First-principles data

1. aqueous [Al(H2P2O7)(H2O)5]⁺, octahedral, singlet, ligand bound by 1 phosphoryl O, protonated at phosphoryl O ×2; ligand, in any protonation state: pyrophosphate: ωB97M-V/SMD//B3LYP-D4 with no outer waters Wiberg bond order from Al to the ligand's phosphoryl O 0.46, min. Al–O(aqua) Wiberg bond order (WBO) 0.36, WBI_max(Al–OH₂) 0.37